YFe in P63/mmc by r2SCAN+rVV10 -> largest local spin moment inside an integration sphere 1.80 μ_B
MnC6O2N6H8 in C2/m by r2SCAN+rVV10 -> largest local spin moment inside an integration sphere 4.20 μ_B
W₂CoIr₉ in P4/mmm by r²SCAN -> largest local spin moment inside an integration sphere 2.20 μ_B
NaNiAsO₄ in R3̄ by r2SCAN+U -> largest local spin moment inside an integration sphere 1.71 μ_B
Fe₂Cl₃F in C2/m by r2SCAN+U+rVV10 -> largest local spin moment inside an integration sphere 3.49 μ_B
Y₃Zr in P6̄m2 by r²SCAN -> largest local spin moment inside an integration sphere 0.34 μ_B
BaCrRuP₂ in I4̄m2 by r²SCAN -> largest local spin moment inside an integration sphere 2.55 μ_B
TiVFe in Cmcm by r²SCAN -> largest local spin moment inside an integration sphere 1.59 μ_B
MnIr₅Al₆ in Cmmm by r²SCAN -> largest local spin moment inside an integration sphere 1.55 μ_B
Tl₄NpO₅ in I4/m by r2SCAN+U -> largest local spin moment inside an integration sphere 1.05 μ_B
Pb2NiPdO6 in R3 by r2SCAN+U -> largest local spin moment inside an integration sphere 1.65 μ_B
Sc₂Fe₉Ga₈ in R3̄m by r²SCAN -> largest local spin moment inside an integration sphere 2.44 μ_B